[r2SCAN, for the best-conducting or the mean polarisation] V2GeC MAX phase, wavelength: 1000, thickness: 10 (remark: above a zero of ε1 at 0.53 eV that is too damped to count): ħω_p of the lowest plasmon (most conductive polarisation or polarisation average) = 21.41 eV